First-principles data

hydroxylated α-Al2O3(0001), with 15.3 bridging OH per nm², Al atom (in C2H6AlO3; bonded to O and C, and to 3 O of the surface) of the adsorbed product of the step O-AlMe2* + O3 → O-AlMe(OOOMe)* (earlier: AlMe3 monomer binds at O-H and loses Me as CH4), coverage 0.73 per nm² by r2SCAN+rVV10 (remark: the product may have lower forms) → length of the Al–O bond 1.85 angstrom, length of the Al–C bond 1.96 angstrom, minimum Al–O bond distance to the substrate 1.77 angstrom, d_max(Al–O) to the surface 2.23 angstrom, vertical distance above the highest heavy atom of the adsorbate-free surface 1.3 angstrom
β-Si3N4(0001) surface with 6.0 NH2 and 6.0 NH groups per nm², Al atom (in C3H9AlNO; bonded to O and N, and to 3 N of the surface) of the adsorbed product of the step N-AlMe(OiPr)* + NH3 → N-Al(NH2)(OiPr)* + CH4 (earlier: AlMe2(OiPr) monomer binds at N-H and loses Me as CH4), coverage 0.67 per nm² by r2SCAN+rVV10 (remark: the product may have lower forms) → length of the Al–O bond 1.79 angstrom, length of the Al–N bond 1.85 angstrom, minimum Al–N bond distance to the substrate 1.87 angstrom, d_max(Al–N) to the surface 2.23 angstrom, vertical distance above the highest heavy atom of the adsorbate-free surface 0.2 angstrom
hydroxylated α-cristobalite SiO2(101) (single silanols, 4.9 OH/nm²), Al atom (in C3H7AlO; bonded to O, and to 2 O of the surface) of the adsorbed product of the step O-AlMe(OiPr)* + H → O-Al(OiPr)* + CH4 (earlier: AlMe2(OiPr) monomer binds at O-H and loses Me as CH4), coverage 0.61 per nm² by r2SCAN+rVV10 (remark: the product may have lower forms) → length of the Al–O bond 1.74 angstrom, minimum Al–O bond distance to the substrate 1.73 angstrom, d_max(Al–O) to the surface 2.00 angstrom, vertical distance above the highest heavy atom of the adsorbate-free surface 0.9 angstrom
clean Ru(0001) surface, Al atom (bonded to O and 2 C, and to 3 Ru of the surface) of intact adsorbed AlMe2(OiPr), coverage 0.99 per nm² by r2SCAN+rVV10 (remark: at best metastable, as a reacted form is lower) → length of the Al–O bond 1.77 angstrom, length of the Al–C bond 2.00 angstrom, minimum Al–Ru bond distance to the substrate 2.53 angstrom, d_max(Al–Ru) to the surface 2.62 angstrom, vertical distance above the highest heavy atom of the adsorbate-free surface 2.0 angstrom
(2×1)-reconstructed Si0.5Ge0.5(100) with each dimer atom capped by a single H, Al atom (in C5H13AlO; bonded to O and 2 C, and to Ge of the surface) of reacted AlMe2(OiPr) (inserted into a surface Ge-Si bond), coverage 0.82 per nm² by r2SCAN+rVV10 (remark: one random arrangement of the alloy; other products may be lower) → length of the Al–O bond 1.92 angstrom, length of the Al–C bond 1.97 angstrom, adsorbate–surface Al–Ge bond length 2.52 angstrom, vertical distance above the highest heavy atom of the adsorbate-free surface 2.2 angstrom
sinoite (Si2N2O), Al_Si-Al_Si pair, charge -1, C1 symmetry by RPBE at r2SCAN's lattice → aluminum–oxygen bond distance in the defect center 1.720 angstrom
AlN(10-10) with one NH2 adsorbed at each top-layer Al site and one H at each top-layer N site, Al atom (in C4H10AlO; bonded to O and C, and to 2 N of the surface) of the adsorbed product of the step N-H* + AlMe2(OiPr) → N-AlMe(OiPr)* + CH4, coverage 1.08 per nm² by r2SCAN+rVV10 (remark: the product may have lower forms) → length of the Al–O bond 1.77 angstrom, length of the Al–C bond 1.98 angstrom, minimum Al–N bond distance to the substrate 1.92 angstrom, d_max(Al–N) to the surface 1.94 angstrom, vertical distance above the highest heavy atom of the adsorbate-free surface 0.1 angstrom